First-principles data

With r2SCAN molecular dynamics, we obtain for one impact of a neutral 15 eV Ar atom on Cl-covered monoclinic HfO$_{2}$($\bar{1}$11) with 2.3 terminal (on-top) and 6.9 bridging Cl per nm² (normal incidence, aimed at a point 0.1 Å from the middle of the widest gap between the top atoms, trajectory passing 0.14 Å from O 0.6 Å below the top and 1.89 Å from Hf 0.1 Å below the top, slab at 0 K, depth measured down from the host's highest atom, negative above it) (remark: the total energy wasn't well conserved; one trajectory, not a mean) a potential energy change ΔV at 53.7 fs along the trajectory of 8.71 eV, a potential energy change ΔV at 58.9 fs along the trajectory of 9.20 eV, a potential energy change ΔV at 132.3 fs along the trajectory of 10.48 eV, a potential energy change ΔV at 195.3 fs along the trajectory of 7.22 eV, a potential energy change ΔV at 219.3 fs along the trajectory of 7.34 eV and a potential energy change ΔV at 267.3 fs along the trajectory of 6.18 eV. With r2SCAN molecular dynamics, we obtain for the recoil ejection of SiCl from the surface of hydrogen-terminated silicon (100)-(2×1) with singly capped dimer atoms and 1.7 × 10¹⁴ cm⁻² of chlorine in place of hydrogen (recoil: 10.16 eV to whole SiCl, direction: outward normal, Si-Si bonds to surface: 3, depth of group's Si below highest atom: 1.95 Å, cell: 1.18 nm², temperature: 0 K, one trajectory) a potential energy change ΔV at 9.44 fs along the trajectory of 0.97 eV, a potential energy change ΔV at 19.55 fs along the trajectory of 2.86 eV, a potential energy change ΔV at 32.52 fs along the trajectory of 4.90 eV, a potential energy change ΔV at 47.51 fs along the trajectory of 6.13 eV, a potential energy change ΔV at 65.11 fs along the trajectory of 6.94 eV and a potential energy change ΔV at 87.11 fs along the trajectory of 7.46 eV. Calculations on one impact of a neutral 5 eV H atom on self-supported h-BN sheet one atomic layer thick (normal impact, line of incidence missing the top B by 0.71 Å and the top N by 0.73 Å, substrate at 0 K, z measured downward from the highest host atom, z < 0 above) with r2SCAN molecular dynamics (remark: one trajectory, not a mean) yield a potential energy change ΔV at 14.2 fs along the trajectory of 1.09 eV, a potential energy change ΔV at 16.7 fs along the trajectory of 1.07 eV, a potential energy change ΔV at 19.1 fs along the trajectory of 0.96 eV and a potential energy change ΔV at 60.9 fs along the trajectory of 0.88 eV. With r2SCAN molecular dynamics, we obtain for one impact of a neutral 25 eV Kr atom on uncovered Mo(110) substrate (arriving at 90° to the surface plane, directed at a point 0.1 Å from the highest molybdenum atom, line of approach 0.10 Å from top Mo and 1.47 Å from Mo 2.1 Å down from the top, target at 0 K, depths beneath the host's outermost atom, negative toward the vacuum) (remark: one trajectory, not a mean) a potential energy change ΔV at 79.9 fs along the trajectory of 10.63 eV, a potential energy change ΔV at 119.8 fs along the trajectory of 16.68 eV, a potential energy change ΔV at 155 fs along the trajectory of 18.34 eV, a potential energy change ΔV at 191 fs along the trajectory of 14.25 eV, a potential energy change ΔV at 231.3 fs along the trajectory of 8.52 eV and a potential energy change ΔV at 690 fs along the trajectory of 6.77 eV.